{"compound": "AuBe5-type ZrCu5", "method": "r2SCAN meta-GGA", "density [g/cm³]": 8.55, "cohesive energy [eV/atom]": 4.33, "states at Fermi level [per eV per atom]": 0.63}
{"compound": "tetragonal ScTiW2B6 (scandium titanium tungsten boride)", "space_group": "#109", "method": "r2SCAN meta-GGA", "volume [Å³/atom]": 9.6}
{"compound": "tetragonal CsAgCl3 (cesium silver chloride)", "space_group": "#139", "method": "HSEsol", "theoretical band gap [eV]": 0.23}
{"compound": "cubic Sc3SiN", "space_group": "#221", "method": "r2SCAN meta-GGA", "bulk modulus [GPa]": 125}